YNiSn [P6̄2m], (101̄0) slab, 6.2-Å-thick slab; r2SCAN+rVV10 (remark: doubtful: it includes the strain energy of another functional's geometry); surface energy 1.67 J/m²
WCoPt₂ [I4/mmm], (100) slab, 5.7-Å-thick slab; DFT-PBEsol; surface energy 3.00 J/m²
ScZrRuCo [P4mm], (110) surface, 9.0 Å film; DFT-HSE06 (remark: doubtful: it includes the strain energy of another functional's geometry); surface energy 2.20 J/m²
Hg3Zn2Te5 [I-4m2], (100) surface, 8.9 Å film; Stillinger-Weber (force field); surface energy 0.52 J/m²
Cd4HgSeTe4 [Imm2], (100) surface, 6.8 Å film; DFT-r2SCAN; surface energy 0.27 J/m²
HfRuSi [Pnma], (010) slab, 4.0-Å-thick slab; PET-OMAD-S (machine-learned potential); surface energy 2.39 J/m²
Ca₈Mg₂Rh [C2/m], (001) slab, 20.1-Å-thick slab; DFT-HSE06 (remark: doubtful: it includes the strain energy of another functional's geometry); surface energy 0.50 J/m²
TiNb₂Sn [F4̄3m], (110) slab, 7.0-Å-thick slab; WC (remark: doubtful: it includes the strain energy of another functional's geometry); surface energy 1.99 J/m²
Nb5Te4 [I4/m], (101) surface, 10.3 Å film; DFT-PBEsol; surface energy 1.33 J/m²
Zr₂IrPtSi₂ [Pmn2₁], (100) slab, 7.8-Å-thick slab; SCAN+rVV10 (remark: doubtful: it includes the strain energy of another functional's geometry); surface energy 2.75 J/m²
MgBeSe₂ [I4̄2d], (110) slab, 10.0-Å-thick slab; MS1 (remark: doubtful: it includes the strain energy of another functional's geometry); surface energy 0.48 J/m²
RhPt4 [R-3m], (0001) surface, 11.2 Å film; DFT-PBEsol; surface energy 1.73 J/m²
TaFePt₂ [I4/mmm], (100) slab, 7.7-Å-thick slab; HISS (remark: doubtful: it includes the strain energy of another functional's geometry); surface energy 2.72 J/m²
CaYO₄ [Cm], (010) slab, 5.6-Å-thick slab; DFT-r2SCAN; surface energy 1.05 J/m²
monoclinic V₆C₅ [C2/m], (110) slab, 12.5-Å-thick slab; DFT-HSE06 (remark: doubtful: it includes the strain energy of another functional's geometry); surface energy 3.09 J/m²
PdAl3 [Pnma], (100) surface, 13.4 Å film; PET-OMAD-S (machine-learned potential); surface energy 1.48 J/m²